polar orthorhombic (Pca21) ZrO2 with Bi on 18.8% of the cation sites and compensating vacancies on 4.69% of the O sites, stress-free, one quasi-random Zr26Bi6O61 cell, single domain, axis 1 the long one and 3 along the polarization as counted from fluorite
functional: LDA
remark: not checked against measurements; a more distorted form of the stress-free polar phase is lower
C44: 70 GPa
C55: 45 GPa
C66: 85 GPa

gas-phase reaction BeCl2 → BeCl + Cl
functional: r2SCAN-D4//PBE0-D3(BJ)
remark: not checked against measurements
bond dissociation enthalpy at 298 K: 530.0 kJ/mol

the gas-phase reaction Sn(NEt2)4 + HF → SnF(NEt2)3 + HNEt2
functional: transition-state theory on ωB97M(2)//PBE0-D3(BJ)
remark: not checked against measurements; the reactants first form a complex; the barrier from the reactants' complex may be much higher
decadic logarithm of the rate per molecule (s⁻¹) at T = 300 °C with 100 Pa of the co-reactant: 6.2
decadic logarithm of the rate per molecule (s⁻¹) at T = 400 °C with 100 Pa of the co-reactant: 5.6

InGaZnO4 (IGZO) (P2/m), Au(Ga) center, Ga and Zn ordered in rows, charge +1, spin 1/2, about Cs symmetry, nucleus: O with 2 Zn at 2.00 Å, 1 Ga at 2.10 Å and 1 Au at 2.24 Å, with the most spin
functional: DD-PBE0 on HSE06 geometries
¹⁷O hyperfine coupling (Axx + Ayy + Azz)/3: -60.7 MHz
b(¹⁷O) in A∥ = a + 2b: -87.4 MHz
¹⁷O NQCC: -10.9 MHz
spin density integrated over the atom's Voronoi cell: 0.545 electrons